We ran HSE06 on r2SCAN+rVV10 geometries on polar orthorhombic (Pca21) ZrO2 with Y on 6.25% of the cation sites and compensating vacancies on 1.56% of the O sites ((001) film at 0% biaxial strain, one quasi-random Zr30Y2O63 cell, uniform polarization reversal with the polar and spacer layers swapping roles) and found that its computed electronic band gap (at the transition state) is 5.14 eV.

When 3.12 cat.% Si-doped tetragonal ZrO₂ (P42/nmc) with 1.56% uncompensated O vacancies per O site (no applied stress, one SQS realization with cell contents Zr₃₁SiO₆₃) is calculated with HSE06 on r2SCAN+rVV10 geometries (remark: not checked against measurements), the computed electronic band gap (counting any defect levels) is 2.18 eV.

We ran r²SCAN on wurtzite-type ZnO containing Si at 2.08% of cation sites and charge-balancing cation vacancies at 2.08% of cation sites (no applied stress, one SQS realization with cell contents Zn₄₆SiO₄₈) (remark: the same calculation in HSE06 missed its lab check) and found that its computed electronic band gap (counting any defect levels) is 1.20 eV.

We ran HSE06 on r2SCAN+rVV10 geometries on polar orthorhombic (Pca21) Hf0.5Zr0.5O2 with Sc on 6.25% of the cation sites, compensating vacancies on 1.56% of the O sites and uncompensated vacancies on 1.56% of the O sites (stress-free, one quasi-random Hf15Zr15Sc2O62 cell) (remark: not checked against measurements) and found that its computed electronic band gap (counting any defect levels) is 2.15 eV.

When tetragonal P42/nmc ZrO₂ with Zn substituting 3.12% of the cation sites and charge-compensating vacancies on 1.56% of the O sites (no applied stress, one SQS realization with cell contents Zr₃₁ZnO₆₃) is calculated with HSE06 on r2SCAN+rVV10 geometries (remark: not checked against measurements), the computed electronic band gap (counting any defect levels) is 5.56 eV.

When ZrO₂ + 6.25 at.% Lu + 6.25 at.% Ta (cation basis), orthorhombic Pbca, antipolar (no applied stress, one SQS realization with cell contents Zr₂₈Lu₂Ta₂O₆₄) is calculated with HSE06 on r2SCAN+rVV10 geometries (remark: not checked against measurements), the computed electronic band gap (counting any defect levels) is 5.25 eV.

We ran HSE06 on r2SCAN+rVV10 geometries on the polar Pca2₁ phase of HfO₂ with 12.5 cat.% Ti (stress-free cell, one SQS of composition Hf₂₈Ti₄O₆₄, uniform +P to -P reversal, polar ↔ spacer layers) and found that its computed electronic band gap (at the transition state) is 5.02 eV.

When h-BN-like layered hexagonal ZnO (layers held flat) (at the equilibrium lattice parameters) is calculated with HSE06 on r2SCAN+rVV10 geometries (remark: this method missed its lab check), the computed electronic band gap is 2.76 eV.